bare (101) surface of anatase TiO2, Si atom (bonded to 2 H and 2 I) of intact adsorbed SiH2I2, areal coverage of 0.86 per square nanometer by r²SCAN+rVV10 (remark: at best metastable, as a reacted form is lower) -> shortest bond length Si-H 1.47 Å, longest bond length Si-H 1.48 Å, bond length Si-I 2.45 Å, height above the adsorbate-free surface's top heavy atom 2.8 Å
amorphous Al2O3 with a surface OH density of 7.2 nm⁻², Si atom (in a molecule with no bond to the surface; bonded to 3 H and N; one of 3 alike) of intact adsorbed trisilylamine, areal coverage of 0.90 per square nanometer by r²SCAN+rVV10 (remark: one small patch, and a learned potential made the glass; the surface is metastable, as it has a lower form) -> shortest bond length Si-H 1.48 Å, longest bond length Si-H 1.49 Å, bond length Si-N 1.73 Å, height above the adsorbate-free surface's top heavy atom 0.3 Å